As6 Pb1 Sn5 (Cm, monoclinic) by r2SCAN+D3(BJ) (remark: without LO-TO splitting) → top optical phonon 229 cm⁻¹